DFT results

the gas-phase reaction Ru(EtCp)(dmpd) + H2 → Ru(dmpd)H + EtCpH (dmpd: 2,4-dimethylpentadienyl) was studied in transition-state theory on CCSD(T)//PBE0-D3(BJ) (remark: not checked against measurements; the saddle lies below the separated products; oxidative addition wasn't searched), where its log10 of the rate per molecule in s⁻¹ under 100 Pa of the co-reactant (200 °C) equals -23.6, its log10 of the rate per molecule in s⁻¹ under 100 Pa of the co-reactant (300 °C) equals -17.6 and its log10 of the rate per molecule in s⁻¹ under 100 Pa of the co-reactant (400 °C) equals -13.4.
the gas-phase reaction Rh(thd)(CO)2 + H2 → RhH(CO)2 + Hthd (thd: 2,2,6,6-tetramethyl-3,5-heptanedionato) was studied in transition-state theory on PBE0-D3(BJ)//ωB97M-V (remark: not checked against measurements; the saddle lies below the separated products; oxidative addition wasn't searched), where its log10 of the rate per molecule in s⁻¹ under 100 Pa of the co-reactant (200 °C) equals -7.6, its log10 of the rate per molecule in s⁻¹ under 100 Pa of the co-reactant (300 °C) equals -5.5 and its log10 of the rate per molecule in s⁻¹ under 100 Pa of the co-reactant (400 °C) equals -4.0.
the gas-phase reaction TiCp(NMe2)3 + H2 → TiH(NMe2)3 + CpH was studied in transition-state theory on PBE0-D3(BJ) (remark: not checked against measurements), where its log10 of the rate per molecule in s⁻¹ under 100 Pa of the co-reactant (200 °C) equals -15.4, its log10 of the rate per molecule in s⁻¹ under 100 Pa of the co-reactant (300 °C) equals -12.0 and its log10 of the rate per molecule in s⁻¹ under 100 Pa of the co-reactant (400 °C) equals -9.6.
Within transition-state theory on ωB97M(2)//PBE0-D3(BJ), the gas-phase reaction AuMe3(PMe3) + HF → AuMe2F(PMe3) + CH4 (remark: not checked against measurements; the barrier from the reactants' complex may be much higher) is found to have a log10 of the rate per molecule in s⁻¹ under 100 Pa of the co-reactant (200 °C) of -4.4, a log10 of the rate per molecule in s⁻¹ under 100 Pa of the co-reactant (300 °C) of -3.1 and a log10 of the rate per molecule in s⁻¹ under 100 Pa of the co-reactant (400 °C) of -2.2.
the gas-phase reaction Al(OtBu)3 + H2O → Al(OH)(OtBu)2 + tBuOH was studied in transition-state theory on ωB97M(2)//PBE0-D3(BJ) (remark: not checked against measurements; the saddle lies below the separated products; the reactants first form a complex; the barrier from the reactants' complex may be much higher), where its log10 of the rate per molecule in s⁻¹ under 100 Pa of the co-reactant (400 °C) equals 6.7.
the gas-phase reaction PtMe2(cod) + HF → PtMeF(cod) + CH4 (cod: 1,5-cyclooctadiene) was studied in transition-state theory on ωB97M(2)//PBE0-D3(BJ) (remark: not checked against measurements; the barrier from the reactants' complex may be much higher), where its log10 of the rate per molecule in s⁻¹ under 100 Pa of the co-reactant (200 °C) equals -6.7, its log10 of the rate per molecule in s⁻¹ under 100 Pa of the co-reactant (300 °C) equals -5.1 and its log10 of the rate per molecule in s⁻¹ under 100 Pa of the co-reactant (400 °C) equals -3.9.
Within transition-state theory on r2SCAN-D4//PBE0-D3(BJ), the gas-phase reaction WCp2H2 + H2O → WCp2H(OH) + H2 (remark: not checked against measurements; the barrier from the reactants' complex may be much higher) is found to have a log10 of the rate per molecule in s⁻¹ under 100 Pa of the co-reactant (200 °C) of -17.9, a log10 of the rate per molecule in s⁻¹ under 100 Pa of the co-reactant (300 °C) of -14.3 and a log10 of the rate per molecule in s⁻¹ under 100 Pa of the co-reactant (400 °C) of -11.8.
the gas-phase reaction SbH3 + H2O → SbH2(OH) + H2 was studied in transition-state theory on ωB97M-V//PBE0-D3(BJ) (remark: not checked against measurements; the barrier from the reactants' complex may be much higher), where its log10 of the rate per molecule in s⁻¹ under 100 Pa of the co-reactant (200 °C) equals -15.8, its log10 of the rate per molecule in s⁻¹ under 100 Pa of the co-reactant (300 °C) equals -12.4 and its log10 of the rate per molecule in s⁻¹ under 100 Pa of the co-reactant (400 °C) equals -10.0.
Within transition-state theory on CCSD(T)//PBE0-D3(BJ), the gas-phase reaction SiH3(NSi2H6) + H2O → SiH3(OH) + disilazane (NSi2H6: disilylamido) (remark: not checked against measurements; the barrier from the reactants' complex may be much higher) is found to have a log10 of the rate per molecule in s⁻¹ under 100 Pa of the co-reactant (200 °C) of -10.4, a log10 of the rate per molecule in s⁻¹ under 100 Pa of the co-reactant (300 °C) of -8.1 and a log10 of the rate per molecule in s⁻¹ under 100 Pa of the co-reactant (400 °C) of -6.5.
the gas-phase reaction SnCl2 + H2O → SnCl(OH) + HCl was studied in transition-state theory on ωB97M(2)//ωB97M-V (remark: not checked against measurements; the saddle lies below the separated products; the barrier from the reactants' complex may be much higher), where its log10 of the rate per molecule in s⁻¹ under 100 Pa of the co-reactant (200 °C) equals 0.0, its log10 of the rate per molecule in s⁻¹ under 100 Pa of the co-reactant (300 °C) equals 0.5 and its log10 of the rate per molecule in s⁻¹ under 100 Pa of the co-reactant (400 °C) equals 0.8.
Within transition-state theory on ωB97M-V, the gas-phase reaction WOBr4 + NH3 → WOBr3(NH2) + HBr (remark: not checked against measurements; the program warned about an electronic state; the barrier from the reactants' complex may be much higher) is found to have a log10 of the rate per molecule in s⁻¹ under 100 Pa of the co-reactant (200 °C) of -4.5, a log10 of the rate per molecule in s⁻¹ under 100 Pa of the co-reactant (300 °C) of -3.3 and a log10 of the rate per molecule in s⁻¹ under 100 Pa of the co-reactant (400 °C) of -2.4.
Within transition-state theory on ωB97M(2)//PBE0-D3(BJ), the gas-phase reaction ZrCl4 + NH3 → ZrCl3(NH2) + HCl (remark: not checked against measurements; the saddle lies below the separated products; the barrier from the reactants' complex may be much higher) is found to have a log10 of the rate per molecule in s⁻¹ under 100 Pa of the co-reactant (200 °C) of -5.0, a log10 of the rate per molecule in s⁻¹ under 100 Pa of the co-reactant (300 °C) of -3.5 and a log10 of the rate per molecule in s⁻¹ under 100 Pa of the co-reactant (400 °C) of -2.5.
the gas-phase reaction Rh(EtCp)(chd) + H2 → RhH(chd) + EtCpH (chd: 1,3-cyclohexadiene) was studied in transition-state theory on ωB97M-V//PBE0-D3(BJ) (remark: not checked against measurements; the saddle lies below the separated products; oxidative addition wasn't searched), where its log10 of the rate per molecule in s⁻¹ under 100 Pa of the co-reactant (200 °C) equals -17.1, its log10 of the rate per molecule in s⁻¹ under 100 Pa of the co-reactant (300 °C) equals -13.4 and its log10 of the rate per molecule in s⁻¹ under 100 Pa of the co-reactant (400 °C) equals -10.8.
Within transition-state theory on ωB97M(2)//PBE0-D3(BJ), the gas-phase reaction TiCp(NMe2)3 + HF → TiCpF(NMe2)2 + HNMe2 (remark: not checked against measurements; the reactants first form a complex; the barrier from the reactants' complex may be much higher) is found to have a log10 of the rate per molecule in s⁻¹ under 100 Pa of the co-reactant (200 °C) of 4.8, a log10 of the rate per molecule in s⁻¹ under 100 Pa of the co-reactant (300 °C) of 4.2 and a log10 of the rate per molecule in s⁻¹ under 100 Pa of the co-reactant (400 °C) of 3.8.
Within transition-state theory on ωB97M-V//PBE0-D3(BJ), the gas-phase reaction Rh(EtCp)(CO)2 + H2 → RhH(CO)2 + EtCpH (remark: not checked against measurements; the saddle lies below the separated products; oxidative addition wasn't searched) is found to have a log10 of the rate per molecule in s⁻¹ under 100 Pa of the co-reactant (200 °C) of -13.3, a log10 of the rate per molecule in s⁻¹ under 100 Pa of the co-reactant (300 °C) of -10.3 and a log10 of the rate per molecule in s⁻¹ under 100 Pa of the co-reactant (400 °C) of -8.2.
Within transition-state theory on CCSD(T)//PBE0-D3(BJ), the gas-phase reaction MoOBr4 + H2 → Mo(O)HBr3 + HBr (remark: not checked against measurements) is found to have a log10 of the rate per molecule in s⁻¹ under 100 Pa of the co-reactant (200 °C) of -8.3, a log10 of the rate per molecule in s⁻¹ under 100 Pa of the co-reactant (300 °C) of -6.2 and a log10 of the rate per molecule in s⁻¹ under 100 Pa of the co-reactant (400 °C) of -4.7.